Computed values

Calculations on the (010) surface of Zn5SeTe4 (space group Cm) (4.2 Å film) with BEEF-vdW (remark: doubtful: it includes the strain energy of another functional's geometry) yield a surface energy of 0.22 J/m2.